Calculated properties

formula; expt.; theory; remark; result
ZnSe/Ge heterojunction (substrate: ZnSe(110)); the interface of Ge with ZnSe: valence band offset 1.4 eV (Ge's edge is the higher, photoemission); HSE06 + SOC; -; "hole barrier from the first layer into the second -1.56 eV; calculated first layer's gap 2.32 eV; calculated second layer's gap 0.713 eV"
AgTaO3/KxNa1−xSbO3 (x = 0.5) heterojunction (substrate: GdScO3(001)); -; a dielectric-dependent hybrid + SOC; -; "hole barrier from the first layer into the second 0.986 eV; calculated first layer's gap 3.28 eV; calculated second layer's gap 2.19 eV"
β-Ga2O3/β-AlxIn1−xGaO3 (x = 0.5) heterojunction (substrate: β-Al0.5In0.5GaO3(010)); -; a dielectric-dependent hybrid + SOC; this method failed a lab check: barrier for holes; hole barrier from the first layer into the second -0.131 eV
ZnO/Mg0.25Cd0.0625Zn0.6875O heterojunction (substrate: ZnO(10−10)); -; HSE06 + SOC; this method failed a lab check: barrier for holes; hole barrier from the first layer into the second 0.230 eV
BaTiO3/SrSnO3 heterojunction (substrate: KTaO3(001)); -; a dielectric-dependent hybrid + SOC; -; "hole barrier from the first layer into the second 0.952 eV; calculated first layer's gap 3.20 eV; calculated second layer's gap 4.53 eV"
LaScO3/SrZrO3 heterojunction (substrate: LaScO3(001)); -; a dielectric-dependent hybrid + SOC; -; "hole barrier from the first layer into the second 0.536 eV; calculated first layer's gap 6.17 eV; calculated second layer's gap 5.90 eV"
Ba0.5Sr0.5Sn0.25Ge0.75O3/Ba0.5Sr0.5Sn0.25Ti0.75O3 on Ba0.5Sr0.5Sn0.25Ge0.75O3(001); -; a dielectric-dependent hybrid + SOC; -; "hole barrier from the first layer into the second 0.0444 eV; calculated first layer's gap 2.25 eV; calculated second layer's gap 3.65 eV"
AlxGa1−xAs (x = 0.6875)/Ge heterojunction (substrate: AlAs0.75P0.25(110)); -; HSE06 + SOC; -; "hole barrier from the first layer into the second -1.05 eV; calculated first layer's gap 1.87 eV; calculated second layer's gap 0.668 eV"
β-Al1.25In0.25Ga0.5O3/β-AlIn0.25Ga0.75O3 on β-AlIn0.25Ga0.75O3(001); -; a dielectric-dependent hybrid + SOC; this method failed a lab check: barrier for holes; hole barrier from the first layer into the second -0.0645 eV
AlxGa1−xN (x = 0.0625)/InxGa1−xN (x = 0.125) heterojunction (substrate: GaN(0001)); -; HSE06 + SOC; this method failed a lab check: barrier for holes; hole barrier from the first layer into the second -0.192 eV
β-AlIn0.5Ga0.5O3/β-Ga2O3 on β-Ga2O3(001); -; a dielectric-dependent hybrid + SOC; this method failed a lab check: barrier for holes; hole barrier from the first layer into the second 0.0650 eV
In0.1875Al0.0625Ga0.75N/In0.25Al0.1875Ga0.5625N heterojunction (substrate: In0.375Ga0.625N(10−10)); -; HSE06 + SOC; this method failed a lab check: barrier for holes; hole barrier from the first layer into the second 0.0562 eV